Simulation summary

According to LDA, the neutral I_i defect in CsCu2Cl2I (P2_1/m, No. 11) (supercell of 24 atoms) (remark: doubtful: the moment doesn't fit the electron count, so bands are partly filled on this k-mesh) has a theoretical largest energy gap near the Fermi level of 1.467 eV and a theoretical HOMO-LUMO gap of 0.000 eV.
According to HSE06, the Al_Si defect in Ge5Si (P-6m2, No. 187) (site fraction 1/8) has a theoretical largest energy gap near the Fermi level of 0.442 eV and a theoretical HOMO-LUMO gap of 0.000 eV.
According to HSE06+D3(BJ), a neutral Ga-on-In antisite (site 1 of 4) in In4Ga4Se5Te3 (Pm) (32-atom cell) has a theoretical largest energy gap near the Fermi level of 1.150 eV and a theoretical HOMO-LUMO gap of 1.150 eV.
At the RS-DDH level, the Tl_Cd defect in alpha-UCdO4 (site fraction 1/4) shows a theoretical largest energy gap near the Fermi level of 1.535 eV, a theoretical HOMO-LUMO gap of 0.911 eV, a net spin magnetisation per cell of 1 μ_B and a maximum atom-resolved spin moment of 0.231 μ_B.
At the DD-RSH-CAM level, the S_O defect (next to 2 Nb) in K3Nb2BiO9 (P-3m1, No. 164) (site fraction 1/18) (remark: doubtful) shows a theoretical largest energy gap near the Fermi level of 1.300 eV.
According to r²SCAN, the neutral Vac_K defect in K2ThF6 (P-62m, No. 189) (supercell of 27 atoms) has a theoretical largest energy gap near the Fermi level of 7.187 eV and a theoretical HOMO-LUMO gap of 0.000 eV.
According to M05-2X, Mg2Hg2ZnS5 (Cm, No. 8) has a theoretical largest energy gap near the Fermi level of 4.549 eV and a theoretical HOMO-LUMO gap of 4.549 eV.
According to HSE06, the neutral Al_In defect (5-fold site) in In3AlO6 (P-6m2, No. 187) (supercell of 30 atoms) has a theoretical largest energy gap near the Fermi level of 2.882 eV and a theoretical HOMO-LUMO gap of 2.882 eV.